Calculated properties

crystal	symmetry	case	method	conduction band minimum below the vacuum level [eV]
Cu2ZnSiTe2S2	C2	(001) surface, ending in half a plane of Zn over Te, from the bulk band edges	HSE06	3.74
Ge8Te7Se	R3m	(11-20) surface, ending in half a plane of Ge2Te4 over Ge, from the bulk band edges	r2SCAN+rVV10	4.15
dilead trioxide (Pb2O3)	R-3	(01-18)-oriented surface, terminated by a half-occupied layer of O, with Pb, a half-occupied layer of O and Pb beneath, from the bulk band edges	r2SCAN	3.69
Mg3Sn2O7	Cmc21	(100) surface, ending in O over Mg, from the bulk band edges	HSE06	3.52
MgTeO4(11-1) surface	P2/c	O-terminated, with O and O beneath, from the bulk band edges	r2SCAN	5.50
HgGa4As4Se	R3m	(11-20) surface, ending in HgGa4As4Se over HgGa4As4Se, from the bulk band edges	HSE06	4.35
SnW3(PO4)6(1-11) surface	P1	O-terminated, with O and O beneath, from the bulk band edges	r2SCAN+U	5.97
Ca2NiRuO6(001) surface	C2/m	O-terminated, with Ca beneath, from the bulk band edges	HSE06	4.41
MgZn2Te3	Cc	(101) surface, ending in MgZn2Te3 over MgZn2Te3, from the bulk band edges	HSE06	3.27
Ti3Sn2O10(110) surface	Cmm2	terminated by 5 O, with Ti4Sn beneath, from the bulk band edges	r2SCAN	5.60
Bi14MoO24	P1	(112) surface, ending in BiO over Bi2O2 and Bi2O4, from the bulk band edges	HSE06	2.08
strontium zincate (SrZnO2)	Pnma	(101)-oriented surface, Zn-terminated, with Sr and O beneath, from the bulk band edges	r2SCAN	1.65